Simulation summary

* triclinic HgHfO3 [P-1, no. 2]: hybrid DFT (HSE06) cell volume per atom 15.2 Å³/atom
* orthorhombic sodium trisilicate [Cmc21, no. 36]: DFT (r2SCAN) bulk modulus K 58 GPa
* Ca5Al6O14 [Cmc21]: DFT (r2SCAN) formation enthalpy -3.31 eV atom⁻¹
* rhombohedral Co4Ge [R-3m, no. 166]: DFT (r2SCAN) formation enthalpy -0.01 eV atom⁻¹
* ScInSe2 [P63/mmc], start: HSE06: G0W0@HSE06 minimum direct energy gap Eg from HSE06-based G₀W₀ 2.16 eV, excess of the smallest direct quasiparticle bandgap over the fundamental one in one-shot GW from HSE06 1.26 eV
* monoclinic BaCu8In7O15F [Cm, no. 8]: hybrid DFT (HSE06) formation enthalpy -1.28 eV atom⁻¹
* trigonal Pb2CdS3 [P3m1, no. 156]: r2SCAN+rVV10 computed min. direct gap 1.41 eV
* hexagonal K2PtAg3 [P63/mmc, no. 194]: r2SCAN+rVV10 modulus of rigidity 26 GPa, modulus of elasticity 67 GPa
* tetragonal Pr8O7Br8 [P-4m2, no. 115]: r2SCAN+rVV10 modulus of rigidity 34 GPa, modulus of elasticity 86 GPa
* LaBO3 [P21/m]: DFT (r2SCAN) formation enthalpy -3.23 eV atom⁻¹
* triclinic indium vanadate [P-1, no. 2]: DFT (r2SCAN) magnetic moment 0.00 μB per atom
* trigonal MgBe2P2 [P-3m1, no. 164]: r2SCAN+rVV10 bulk modulus K 95 GPa